Simulation summary

We ran RPBE//rev-vdW-DF2 on the reaction Me-amd* → CH3NC(CH3)NCH2* + H* on Al-terminated θ-CuAl2(001) (Me-amd: N,N'-dimethylacetamidinate) and found that its Ea from the adsorbed reactant is 1.48 eV. When H2_ad → 2 H_ad on Ir(111) with a preadsorbed O layer of 9.7 atoms nm⁻² (slab cell with a surface area of 1.03 nm²) is calculated with r2SCAN+rVV10//rev-vdW-DF2 (remark: the same calculation in rev-vdW-DF2 missed its lab check on clean surfaces' barriers; the barrier may be too high, as the path starts above the reactants' lowest state; a stray imaginary mode, so a lower structure may lie near; the layer rearranges into a higher form than its reference, and a lower one may exist; the search may have missed a lower arrangement of the layer; DFT didn't follow the whole path), the Ea from the adsorbed reactant is 0.35 eV and the transition-state energy referenced to the vapor-phase reactant is 0.27 eV. We ran rev-vdW-DF2 on CHCHO(ads) → C2H2(ads) + O(ads) on the Ru(10-11) surface (remark: this method missed its lab check) and found that its Ea from the adsorbed reactant is 0.54 eV. We ran RPBE//rev-vdW-DF2 on CF3CHO(ads) → CF3CO(ads) + H(ads) on the Rh(211) surface and found that its Ea from the adsorbed reactant is 0.29 eV and its transition-state energy referenced to the vapor-phase reactant is -0.42 eV. When Br–H bond scission of HBr* to Br* + H* over Mo(111) is calculated with rev-vdW-DF2 (remark: this method missed its lab check; the saddle is mainly another motion than the bond's breaking), the Ea from the adsorbed reactant is 0.05 eV and the transition-state energy referenced to the vapor-phase reactant is -0.40 eV. We ran rev-vdW-DF2 on CH3O* → HCHO* + H* on the Si-terminated C54-TiSi2(111) surface (remark: this method missed its lab check) and found that its Ea from the adsorbed reactant is 1.35 eV. We ran rev-vdW-DF2 on the reaction Si2* → 2 Si* on Al/Sc-terminated Al3Sc(111) (remark: this method missed its lab check; the saddle has no imaginary mode on a rigid slab; the barrier may be too low, as DFT didn't follow the whole path) and found that its Ea from the adsorbed reactant is 0.15 eV. When the reaction C2* → 2 C* on Si-terminated hexagonal MoSi2(10-11) is calculated with r2SCAN+rVV10//rev-vdW-DF2 (remark: the same calculation in rev-vdW-DF2 missed its lab check; the surface itself rearranges; a lower path, on which other bonds change too, may exist), the Ea from the adsorbed reactant is 2.27 eV.